r2SCAN on r2SCAN+rVV10 geometries run on vacuum-separated HfO₂ (001) slab containing 3 cation planes and constructed from the non-centrosymmetric orthorhombic structure (space group Pca2_1), polar axis along c, 1×2 supercell, 1 O²⁻ transferred from the negative to the positive surface per 52 Å² (remark: not checked against measurements) finished: energy of the crystal that it was cut from relative to the bulk monoclinic (P21/c) phase = 61.7 meV per cation
LDA on r2SCAN+rVV10 geometries run on unsupported 8-cation-layer Hf₀.₅Zr₀.₅O₂ (112) slab cleaved from the tetragonal P42/nmc phase, indexed on a 3.6 × 3.6 × 5.2 Å cell, Hf and Zr in alternate planes, with 1 × (3 O replaced by 2 N) on each face per 37 Å² cell (remark: not checked against measurements) finished: energy of the crystal that it was cut from relative to the bulk monoclinic (P21/c) phase = 84.7 meV per cation
HSE06 on r2SCAN+rVV10 geometries run on vacuum-separated ZrO₂ (101) slab containing 8 cation planes and constructed from the non-centrosymmetric orthorhombic structure (space group Pca2_1), polar axis c, with 1 × (3 O replaced by 2 N) on each face per 37 Å² cell, faces named by its polarization as cut (remark: not checked against measurements) finished: energy of the crystal that it was cut from relative to the bulk monoclinic (P21/c) phase = 62.7 meV per cation